With PET-OMat-S (machine-learned potential), we obtain for LaPt2Si (R-3m, rhombohedral) an incompressibility of 118 GPa. With WC, we obtain for Ir an incompressibility of 380 GPa. Experimentally, it has a bulk modulus of 355 GPa (fcc, 300 K).